Simulation summary

We ran r2SCAN+rVV10 on a film of Pm-3m TmAu(100) on Ibam SiS2(010) and found that its shortest distance across is 2.64 Å and its interface dipole is -0.980 eV.
We ran r2SCAN+rVV10 on a film of Im-3m Ta(100) on F-43m BN(110) and found that its shortest distance across is 2.09 Å and its interface dipole is -1.28 eV.
We ran r2SCAN+rVV10 on Im-3m Cr(100) on Cmce KO(010) and found that its shortest distance across is 2.08 Å and its interface dipole is 3.11 eV.
We ran r2SCAN+rVV10 on a film of Pm-3m NdHg(110) on Fd-3m La2Hf2O7(110) and found that its shortest distance across is 2.32 Å and its interface dipole is 1.32 eV.
We ran r2SCAN+rVV10 on a film of P4/nmm BiOF(001) on Fd-3m Si(100), lattice match 3 and found that its shortest distance across is 1.66 Å and its interface dipole is -0.187 eV.
When Pnma IrSi(101) on F-43m ScPtSb(110) is calculated with r2SCAN+rVV10, the shortest distance across is 2.40 Å and the interface dipole is 1.09 eV.
We ran r2SCAN+rVV10 on a film of I4_1/amd Mo2N(101) on R-3m B6As(10-11) and found that its shortest distance across is 2.15 Å and its interface dipole is -1.45 eV.
When a film of Fm-3m Ag(111) on Cmce BaB2Se6(001) is calculated with r2SCAN+rVV10, the shortest distance across is 2.66 Å and the interface dipole is -0.118 eV.
When a film of Fm-3m LaBi(100) on Cm AlGa3N4(010) [wurtzite (11-20)] is calculated with r2SCAN+rVV10, the shortest distance across is 2.47 Å and the interface dipole is -0.448 eV.
When a film of Pm-3m TiRu(100) on I-4 Cu2ZnGeTe4(001) is calculated with r2SCAN+rVV10, the shortest distance across is 2.50 Å and the interface dipole is -0.781 eV.
We ran r2SCAN+rVV10 on a film of I4/mmm In(101) on Fm-3m HfB12(111), lattice match 3 and found that its shortest distance across is 2.52 Å.
We ran r2SCAN+rVV10 on a film of Pm-3m RuAl(100) on Pbam PbZrO3(001) and found that its shortest distance across is 2.04 Å and its interface dipole is 0.822 eV.
We ran r2SCAN+rVV10 on a film of Pm-3n Cr3Si(100) on Fm-3m TbN(100) and found that its shortest distance across is 1.81 Å and its interface dipole is 1.20 eV.
When a film of Cmcm NiB(111) on F-43m AlP(110) is calculated with r2SCAN+rVV10, the shortest distance across is 2.01 Å and the interface dipole is 0.734 eV.
We ran r2SCAN+rVV10 on a film of Fm-3m LaTe(100) on Fddd BaAu2P4(001), lattice match 2 and found that its shortest distance across is 2.87 Å.
We ran r2SCAN+rVV10 on a film of P-6m2 TaN(11-20) on R-3 NiTiO3(0001) and found that its shortest distance across is 2.05 Å.